| Compound | System | Theory | Remark | Result |
|---|---|---|---|---|
| H at an interstitial site in amorphous In-Ga-Zn oxide (In:Ga:Zn = 1:1:4 at. ratio) | site average, O bonded to 3×In + 1×Zn | DFT (r2SCAN) | a learned potential made the glass; not checked against measurements | ΔE relative to the O-site average, q = +1 0.10 eV |
| hydrogen interstitial (H_i) in amorphous In-Ga oxide with In:Ga = 1:5 | site average, O bonded to 2×In + 2×Ga | DFT (r2SCAN) | a learned potential made the glass; not checked against measurements | ΔE relative to the O-site average, q = +1 0.18 eV |
| V_O defect in amorphous In-Ga-Zn oxide, In/Ga/Zn = 2/1/3 | site average, O bonded to 2×In + 1×Ga | DFT (r2SCAN) | a learned potential made the glass; not checked against measurements | ΔE relative to the O-site average, q = +2 -0.08 eV |
| H interstitial in amorphous InGaZnO4 (cooling rate 3 K/ps) | site average, O bonded to 1×Ga + 3×Zn | DFT (r2SCAN) | a learned potential made the glass; not checked against measurements | ΔE relative to the O-site average, q = +1 -0.04 eV |
| V_O defect in amorphous In-Ga-Zn oxide, In/Ga/Zn = 3/1/1 | site average, O bonded to 2×In + 1×Ga | DFT (r2SCAN) | a learned potential made the glass; not checked against measurements | ΔE relative to the O-site average, q = +2 0.19 eV |
| an O vacancy in amorphous In-Ga-Zn oxide (In:Ga:Zn = 3:2:1) | mean over O sites bonded to 2 In + 1 Zn | DFT (r2SCAN) | a learned potential made the glass; not checked against measurements | ΔE relative to the O-site average, q = +2 0.08 eV |
| H at an interstitial site in amorphous In-Ga-Zn oxide (In:Ga:Zn = 3:1:2 at. ratio) | site average, O bonded to 1×In + 2×Ga | DFT (r2SCAN) | a learned potential made the glass; not checked against measurements | ΔE relative to the O-site average, q = +1 0.30 eV |
| an O vacancy in amorphous In-Ga-Zn oxide (In:Ga:Zn = 2:3:1) | mean over O sites bonded to 1 In + 1 Ga + 1 Zn | DFT (r2SCAN) | a learned potential made the glass; not checked against measurements | ΔE relative to the O-site average, q = +2 0.01 eV |
| interstitial H in amorphous In-Ga-Zn oxide (In:Ga:Zn = 4:2:3) | mean over O sites bonded to 2 In + 1 Ga | DFT (r2SCAN) | a learned potential made the glass; not checked against measurements | ΔE relative to the O-site average, q = +1 -0.02 eV |
| missing oxygen atom in amorphous In-Zn oxide with an In-to-Zn atomic ratio of 2:1 | site average, O bonded to 2×In + 1×Zn | DFT (r2SCAN) | a learned potential made the glass; not checked against measurements | ΔE relative to the O-site average, q = +2 -0.25 eV |
| missing oxygen atom in amorphous In-Ga oxide with an In-to-Ga atomic ratio of 1:2 | average over O sites having 3 In–O bonds | DFT (r2SCAN) | a learned potential made the glass; not checked against measurements | ΔE relative to the O-site average, q = +2 0.18 eV |
| V_O defect in amorphous In-Ga-Zn oxide, In/Ga/Zn = 1/1/2 | avg. over O sites with 1 O–In, 2 O–Ga and 1 O–Zn bonds | DFT (r2SCAN) | a learned potential made the glass; not checked against measurements | ΔE relative to the O-site average, q = +2 0.33 eV |